Calculated properties

1. PZT 75/25 (space group P1): DFT (r2SCAN) mean net atomic charge of Pb from Bader analysis 1.39 e, mean net atomic charge of Zr from Bader analysis 2.65 e, mean net atomic charge of Ti from Bader analysis 2.34 e, mean net atomic charge of O from Bader analysis -1.32 e
2. Gd3WO6(BO3) (space group P63): DFT (r2SCAN) mean net atomic charge of Gd from Bader analysis 2.24 e, mean net atomic charge of W from Bader analysis 3.11 e, mean net atomic charge of B from Bader analysis 2.40 e, mean net atomic charge of O from Bader analysis -1.36 e
3. Sc6SiP2Se3 (space group C2/m): DFT (r2SCAN) mean net atomic charge of Sc from Bader analysis 1.65 e, mean net atomic charge of Si from Bader analysis -1.91 e, mean net atomic charge of P from Bader analysis -1.88 e, mean net atomic charge of Se from Bader analysis -1.41 e
4. SrNbRuAs2 (space group I-4m2): DFT (r2SCAN) mean net atomic charge of Sr from Bader analysis 1.45 e, mean net atomic charge of Nb from Bader analysis 1.24 e, mean net atomic charge of Ru from Bader analysis -0.48 e, mean net atomic charge of As from Bader analysis -1.11 e